DFT results

orthorhombic Ac3Zn8 (Immm) by r²SCAN (remark: the magnetic order is undecided) -> net magnetization 0.13 μB per atom